DFT results

Fm3̄m Yb(100) grown on Fm3̄m CaS(100) was studied in r2SCAN+rVV10 (remark: this method failed a lab check: work of separation), where its ideal work of separation equals 0.678 J m⁻².